compound  symmetry  case  theory  density of states N(E) averaged over approximately EF ± 0.2 eV [states/eV per atom]
PtCu4  Immm  (001) surface, 6.5 Å film  DFT (PBE)  0.431
(11-20)-oriented PtCoO2 delafossite surface  -  slab thickness = 8.4 Å  PBE+U  0.347